Calculated properties

Crystal, Space group, Case, Theory, Remark, Result
GdCuO2, P63/mmc, -, MACE-MPA-0 (machine-learned potential), without LO-TO splitting, highest phonon wavenumber at q = 0 (without LO–TO splitting) 691 cm-1
TiAuZn4 intermetallic, P6/mmm, using the ZrAuZn4 cell parameters, HSE06, -, density of states within about 0.2 eV of the Fermi energy 0.435 states/eV per atom
AgRbS4Sb2, C2, using the RbKSb2S4 cell parameters, HSE06, "doubtful: a control may not isolate what it is meant to, or may not be quite as described", calculated smallest valence-to-conduction band gap at the same k-point 2.377 eV
As3Ga5InSb3, P3m1, +2.4% biaxial strain parallel to (0001), r2SCAN, -, mean atomic volume 27.7 Å³/atom